Calculated properties

## Fe2 O5 Ta1 (P-1)
r²SCAN+U, with HSE06's ε∞ results
highest zone-centre phonon wavenumber with the longitudinal-optical (LO) correction: 817 1/cm
maximum principal refractive index n_max: 2.33

## Nb1 O5 Ti4 (C2/m), spin-orbit: if heavy
r2SCAN results
logarithmic average phonon frequency ω_log: 25.4 meV
London magnetic penetration depth of the defect-free crystal (r2SCAN plus any SOC correction): 122 nm
ξ_clean (r²SCAN, incl. spin-orbit coupling correction, if any): 14 nm
relative width of the superconducting gap distribution on the Fermi surface in r2SCAN, with any spin-orbit coupling correction: 78 %
product λ⟨ω²⟩ of EPC constant and mean square phonon frequency in r2SCAN, with any SOC correction: 833 meV²

## Al1 Cd3 Cu1 Te5 (C222₁)
HSE06 results
calculated minimum direct band gap: 1.74 eV

## Hf1 Na12 O6 (R-3)
r2SCAN results
modulus of elasticity in shear: 15 GPa
modulus of elasticity: 37 GPa

## Ca1 Li3 O5 Sb1(0 1 0) surface (P-1)
r2SCAN results
specific surface energy: 0.75 J/m2

## Cu5AgAl6Si11P20Se4 (P1)
HSE06 results
heat of formation: -0.42 eV atom⁻¹

## S1 Sn1 Sr3 (Pnma)
r2SCAN results
B_0: 34 GPa

## Ni1 O8 P2 V1 (P2₁/m)
r²SCAN+DMFT at 600 K with no U on the anions, paramagnetic, at long wavelengths results
n(ω→0) from DMFT: 2.02

## Gd2CuTiO6 (P21/m)
r²SCAN+U results
modulus of elasticity in shear: 76 GPa
modulus of elasticity: 200 GPa

## cadmium cyanamide (CdCN₂) (R-3m)
HSE06 results
calculated minimum direct band gap: 3.75 eV
calculated E_g^SOC: 3.63 eV

## Rb2 Sn1 Te6 Zn3 (C2/c), temperature: 300
Boltzmann equation in PET-MAD, on a structure that the potential relaxed and DFT didn't results
mean ratio of phonon linewidth to phonon frequency at 300 K from the Boltzmann equation with MLIP force constants: 14.16 %

## Sb3 Te3 Y4 (P4mm)
r²SCAN+rVV10 results
modulus of elasticity in shear: 33 GPa
modulus of elasticity: 80 GPa

## Ba1 O6 Rb1 Ta1 Ti1 (P6₃/mmc)
TASK results
calculated TASK band gap indirectness (E_dir − E_g): 0.00 eV

## Cd1 In1(02-21) surface (R-3m)
r²SCAN+rVV10 results
electron work function: 4.03 eV

## Pt4 S3 Se1 (I-42m)
r2SCAN results
modulus of elasticity in shear: 32 GPa
modulus of elasticity: 90 GPa

## MoRe2B (Cmcm)
PBEsol results
B_0: 365 GPa